Simulation summary

When platinum(111) on top of Sr3SiO(100) is calculated with r²SCAN+rVV10 (remark: this method failed a lab check: work of separation), the work of separation (WoS) is 2.52 J m⁻².